DFT results

| compound | space group | case | theory | result |
|---|---|---|---|---|
| NaDy(SO$_4$)$_2$·H$_2$O | P3$_1$21 | - | r2SCAN | mean Bader basin volume (Na) 8.6 Å³; mean Bader basin volume (Dy) 12.7 Å³; mean Bader basin volume (H) 2.2 Å³; mean Bader basin volume (S) 3.4 Å³; mean Bader basin volume (O) 15.1 Å³ |
| VNiRuIr | Pmmm | - | r2SCAN | permittivity at 633 nm (ε1) -11; permittivity at 633 nm (ε2) 57 |
| Sn$_3$IrLa | I4mm | Ir-193 Moessbauer spectrometry | r2SCAN | isomer shift against Ir metal (Ir) -0.49 mm/s |
| RbNaAgH3 | P21/m | - | r2SCAN | electron mass (along b) 0.27 m_e; electron mass (at 8° from c) 1.2 m_e; electron mass (at 8° from the normal to the bc plane) 6.1 m_e |
| Co$_2$NiO$_6$ | C2/m | - | r2SCAN+U+rVV10 | elastic constant (C44) 71.3 GPa; elastic constant (C55) 91.2 GPa; elastic constant (C66) 69.8 GPa; elastic constant (C15) 68.9 GPa; elastic constant (C25) 37.4 GPa; elastic constant (C35) 85.2 GPa |
| SnPtPd$_3$ | Pnma | - | r2SCAN | plasma frequency 3.30 eV; rms Fermi velocity 4.13 ×10⁵ m/s; resistivity times mean free path 20.7 ×10⁻¹⁶ Ω m²; lowest plasma frequency 2.89 eV; highest plasma frequency 3.64 eV; resistivity times mean free path along best axis 18.3 ×10⁻¹⁶ Ω m² |
| Ce$_2$CmO$_6$ | P$\bar{3}$m1 | - | r2SCAN | states at the Fermi level per eV per atom of its element (Ce 5d) 0.010; states at the Fermi level per eV per atom of its element (Ce 4f) 0.036; states at the Fermi level per eV per atom of its element (Cm 6d) 0.024; states at the Fermi level per eV per atom of its element (Cm 5f) 0.70; states at the Fermi level per eV per atom of its element (O 2p) 0.14 |
| TiPaLi$_2$S$_4$ | P2/m | - | r2SCAN | volume 18.7 Å³/atom |
| NbTiSr$_2$O$_6$ | P4/mmm | - | r2SCAN+U | states at the Fermi level 0.21 per eV per atom |
| PdCoTi | C2/m | - | r2SCAN | quadrupole coupling size (Co) 24.1 MHz; highest NQR line (Co) 5.06 MHz; field gradient Vzz (Pd) -2.39 ×10²¹ V/m²; field gradient's asymmetry (Pd) 0.35; quadrupole coupling size (Pd) 38.1 MHz; highest NQR line (Pd) 11.2 MHz |
| PtCo$_2$ | C2/m | - | r2SCAN | mean Bader basin volume (Co) 10.3 Å³; mean Bader basin volume (Pt) 16.8 Å³ |
| Pt$_3$Ca$_2$Si | P6$_3$/mmc | - | r2SCAN | width of hyperbolic range 0.00 eV; mean interband ε2 from 800 to 2500 nm 33 |
| Pu$_2$ScK$_3$S$_6$ | C2/m | - | r2SCAN+rVV10 | mean Bader charge (K) 0.80 e; mean Bader charge (Sc) 1.89 e; mean Bader charge (Pu) 1.82 e; mean Bader charge (S) -1.32 e |
| AlBiS | C2/m | - | r2SCAN+rVV10 | band centre from the Fermi level (filled shells, S 3p) -4.18 eV |
| SnAgYS$_3$ | C2/m | - | r2SCAN with spin–orbit coupling | valence spin splitting 0.00 meV; valence spin splitting coefficient α 0.00 eV Å; conduction spin splitting 0.00 meV; conduction spin splitting coefficient α 0.00 eV Å |
| AlNi$_2$Si$_3$ | C222$_1$ | - | r2SCAN | formation energy -0.42 eV/atom |